DFT results

r2SCAN meta-GGA predicts that In2SbBi (P-4m2) (remark: without LO-TO splitting) has an ω_max(Γ) of 166 cm⁻¹.